First-principles data

| Crystal | Symmetry | System | Theory | Result |
|---|---|---|---|---|
| sapphire (Al2O3) | - | Cl(O)-Si(Al) associate | r²SCAN | ε(2+/0) − Ev 5.32 eV; ε(0/1-) − Ev 6.35 eV |
| LaCuOTe | P4/nmm | neutral point defect V(O), O-rich | r²SCAN | formation energy before relaxation 6.77 eV; change in net magnetic moment 0.0 Bohr magnetons |